According to r2SCAN, Mn incorporated on the Al sublattice in rhombohedral perovskite lanthanum aluminate (net spin moment: 4 μB for charge 0, 5 μB for charge -1) (remark: this method missed its lab check) has a transition level above valence band (0/-1) of 3.12 eV and a transition level below conduction band (0/-1) of 1.27 eV.
At the HSE06 level, a defect pair of Si incorporated on the Y sublattice and N incorporated on the O sublattice in C-type yttrium oxide (charge -1, spin 1/2, on the Y site with 6 O at a mean 2.28 Å, about C1 symmetry, nucleus: Y with 6 O at 2.19 to 2.62 Å, with the most spin) (remark: hardly checked against measurements for such a metal; this charge is never the stable one; the orbital term is left out, and may be large; the isotropic part lacks core polarization) shows a principal ⁸⁹Y hyperfine value (smallest in size) of -73.0 MHz, a principal ⁸⁹Y hyperfine value (middle in size) of -74.2 MHz and a principal ⁸⁹Y hyperfine value (largest in size) of -86.4 MHz.
According to PW6B95-D3(BJ)//ωB97X-D3(BJ), the gas-phase reaction Hf(NH<sub>2</sub>)<sub>2</sub>Cl<sub>2</sub> + NH<sub>3</sub> → Hf(NH<sub>2</sub>)<sub>3</sub>Cl + HCl (remark: the same calculation in ωB97M-V missed its lab check on transition metals' reaction enthalpies) has a reaction enthalpy at 298 K of 95.8 kJ/mol.
According to PBEsol on HSE06 geometries, Cd on In's site in bixbyite In2O3 (space group Ia-3) (charge +1, spin 1, on the In site with 6 O at a mean 2.19 Å, about C2 symmetry, nucleus: In with 6 O at 2.13 to 2.19 Å, 2.19 Å from the atom with the most spin, mean of 2 alike) (remark: a lower, rearranged state exists; the isotropic part lacks core polarization) has an isotropic ¹¹⁵In hyperfine coupling a of -54.9 MHz and an axial ¹¹⁵In hyperfine coupling b (A∥ = a + 2b) of -0.80 MHz.
At the LAK on r2SCAN geometries level, an O atom (bonded to 2 In and 3 Zn at 1.99 to 2.34 Å) in amorphous In-Zn oxide (In:Zn = 1:5) (defect-free, quenched sample 5) (remark: such values missed their lab check; a learned potential made the glass; the sign means little, as η is near 1) shows a quadrupole coupling C_Q of ¹⁷O of -1.05 MHz.
According to r2SCAN+rVV10, the reaction O-H* + Ti(OiPr)4 → O-Ti(OiPr)3* + iPrOH (first ligand exchange) on hydroxylated monoclinic ZrO2(-111), with 4.5 bridging OH per nm² (1.33 nm² cell) (remark: charges from the smooth valence density) has a Bader charge of the reacting H atom at the transition state of 0.65 e and a Bader charge of the reacting Ti atom at the transition state of 2.32 e.
At the HSE06-D3(BJ) on r2SCAN+rVV10 geometries level, a defect-free freestanding 1H-WS<sub>2</sub> monolayer with one H atom on it (in the landing configuration) shows a net spin moment of 1 μB and a calculated gap between the filled and empty levels at Γ (in a periodic sheet of 81 atoms) of 1.30 eV.
At the LAK on r2SCAN geometries level, an In atom (bonded to 5 O; 3.80 Å from the defect) at an O vacancy (charge +2; the missing O was bonded to 1 In and 2 Ga; nearest metals Ga at 2.4 Å, In at 2.5 Å, Ga at 2.5 Å, In at 3.1 Å and Ga at 3.6 Å) in a-In-Ga-O (cation ratio In:Ga = 1:2) (remark: such values missed their lab check, which had only other elements; a learned potential made the glass; includes a lasting rearrangement of the glass) shows a quadrupole coupling C_Q of ¹¹⁵In of -119 MHz.
According to HSE06, a defect pair of Hf incorporated on the La sublattice and Hf incorporated on the La sublattice in A-type lanthanum oxide (charge -1, spin 1/2, about C1 symmetry, nucleus: La with 7 O at 2.31 to 2.79 Å, 3.84 Å from the atom with the most spin) (remark: this charge is never the stable one; the cell is far too small for this state; the isotropic part lacks core polarization) has a principal ¹³⁹La hyperfine value (smallest in size) of 19.8 MHz, a principal ¹³⁹La hyperfine value (middle in size) of 20.7 MHz and a principal ¹³⁹La hyperfine value (largest in size) of 21.3 MHz.
According to optB88-vdW//rev-vdW-DF2, the reaction Co(iPr-amd)2* → Co(iPr-amd)* + iPr-amd* on Si-terminated CoSi2(111) precovered with 4.0 I per nm² (1.49 nm² cell, iPr-amd: N,N'-diisopropylacetamidinate) (remark: the same calculation in rev-vdW-DF2 missed its lab check on clean surfaces' barriers; a lower path may have been missed; any barrier to entering the layer is left out) has an energy of the transition state relative to the gas-phase reactant of -0.31 eV.
According to r2SCAN, W substituting for Al at the Σ5 (310)[001] symmetric tilt grain boundary in θ-CuAl2 (substituting on the most compressed Al site, one solute atom per 0.91 nm²) (remark: not checked against measurements) has a segregation energy from a substitutional site in bulk CuAl2 (negative if bound) of 0.39 eV.
According to r2SCAN, sulfur substituting for cobalt at the coincidence interface of B20-structure CoSi(001) with body-centered cubic tantalum (110) (replacing one Co atom 0.5 Å from the interface, one solute per 1.15 nm², 6:15 commensurate surface cells, twist angle 1°, in-plane strains of 2.7% and -3.2% in Ta) (remark: not checked against measurements; an idealized interface, with no sites tried inside the Ta; r2SCAN probably overstates its magnetism; a lower, rearranged form isn't counted; the host has moments that may be an artifact; the interface was relaxed in a higher electronic state; the solute relaxes over 1 Å off that site) has a segregation energy from a substitutional site in bulk CoSi (negative if bound) of -4.01 eV.
At the level of a mean-field microkinetic model on optB88-vdW//rev-vdW-DF2 (worse than guessing on published processes), thermal ALD of TiSi on Si-terminated TiSi(210) (axes b < c < a) from Ti(N(CH3)2)4, then SiH4, then H2 (doses: 10 Pa for 2 s then 100 Pa for 10 s then 100 Pa for 10 s, with 5 s purges) (remark: this model missed its lab check; growth from the precursor alone may be false; the model has no sink for the precursor's carbon, so any that stays limits growth; saturation is unsure, as dense layers rebuild the surface; unlimited, CVD-like growth from an endless supply of gas, off the film's composition, with solid C favoured) shows a net Si growth per cycle (200 °C) of 0.43 atoms/nm² and a net Ti growth per cycle (200 °C) of 0.22 atoms/nm².
At the r2SCAN level, an O atom (bonded to 2 In and 2 Zn; 3.33 Å from the defect) at an O vacancy with one H 3.7 Å away (charge -1; as H on metal; the missing O was bonded to 4 Zn; the metals nearest to the vacant site are Zn at 1.3 Å, Zn at 1.7 Å, Zn at 1.7 Å, Zn at 2.8 Å and In at 3.3 Å) in a-In-Zn-O (cation ratio In:Zn = 1:3) (remark: such values missed their lab check; a learned potential made the glass; it may ionize in a larger cell; metals trap two of the electrons, and in HSE06 such forms are almost never as stable as charge +1; includes a lasting rearrangement of the glass) shows a quadrupole coupling C_Q of ¹⁷O of 1.99 MHz and a field-gradient asymmetry η of 0.68.
According to HISS, a Si dangling bond (backed by one Ge, one O and one Si) with added H near the interface of SiO2 on Si0.5Ge0.5(001) strained to Si (0.7 Å into the Si0.5Ge0.5 from interface 2) (remark: one site in one model; shallow levels aren't counted; a lower structure may be missing) has a stable charge across the gap of Si0.5Ge0.5 of 0.00 e.
At the r2SCAN ΔSCF on r2SCAN+rVV10 geometries level, a surface Ge atom (bonded to 3 Ge, and to Si of the adsorbate; level with the adsorbate-free surface's top heavy atom) beside the adsorbed product of the step Ge-H* + SiH3(NiPr2) → Ge-SiH3* + HNiPr2 on Ge(100)-(2×1), with one H on each dimer atom (coverage 0.78 per nm²) (remark: its lab check passed, but had no case like this; a 3p hole stands in for the 3d one; the product may have lower forms) shows a core-level Ge 3d5/2 binding energy (from the vacuum level of the adsorbate-free surface, calibrated to one measured line) of 33.65 eV, a core-level Ge 3d5/2 binding-energy shift (relative to the substrate's own line) of -0.01 eV, an initial-state part of the Ge 3d5/2 shift (relative to the substrate's own line) of -0.11 eV and a final-state (screening) part of the Ge 3d5/2 shift (relative to the substrate's own line) of 0.10 eV.